CsH2I (No. 59) | r²SCAN | computed energy gap: 4.88 eV
CmSe2 (No. 129), Te on the Se site (Te(Se)) (8-fold site), 1 in 16 | LDA (remark: doubtful: it includes the strain energy of another functional's geometry) | substitution energy E_sub: 0.62 eV
CaPtSiGe2 (No. 107), La on the Ca site (La(Ca)), 10% La | PBEsol | density of electronic states g(E) within roughly 0.4 eV on either side of the Fermi level: 0.328 states/eV per atom
Ca2BiF(001) slab (No. 14), 10.3 Å film | BEEF-vdW | conduction band minimum below the vacuum level: 2.82 eV
RbHSeO4 (P1), F substituting for O (site 5 of 12), 4.17% F | r²SCAN | cell spin magnetic moment: 1 Bohr magnetons | highest spin magnetic moment among all atomic sites: 0.233 Bohr magnetons
Ga2AlPAs2 (No. 5), neutral Ga self-interstitial (Ga(i)), 48-atom cell | r²SCAN | largest displacement magnitude among host-lattice atoms: 0.215 Å
K2Ca2PAs (P4mm), Si substituting for As, 1 in 4 | r²SCAN (remark: doubtful) | highest spin magnetic moment among all atomic sites: 0.458 Bohr magnetons
Y4ZnGa3(100) slab (No. 44), 4.0 Å film | HSE06 (remark: doubtful: it includes the strain energy of another functional's geometry) | surface formation energy: 1.24 J/m²
MoCoPt14 (P4/mmm), neutral Mo-on-Pt antisite (site 5 of 5), 32-atom cell | r²SCAN | mean outward displacement of first-shell atoms from the defect site: -0.032 Å | largest displacement magnitude among host-lattice atoms: 0.093 Å
Cs2SiH6 (No. 164) | EV93 | average electron effective mass: 0.46 m₀
Hf6GaBi2 (No. 189) | r2SCAN+SOC | density of electronic states g(E) within roughly 0.4 eV on either side of the Fermi level: 0.368 states/eV per atom
MgZn2Te3(010) slab (No. 9), 13.2 Å film | optPBE-vdW | valence band maximum below the vacuum level: 5.49 eV